TlCrS2 [R-3m] by PET-OMat-S (machine-learned potential) (remark: not the ground state) -> ΔHf -0.52 eV atom⁻¹